Computed values

- Zr-Ni-Ir compound Zr2Ni3Ir3 [Pmmm, orthorhombic]: r2SCAN states at the Fermi level 0.47 per eV per atom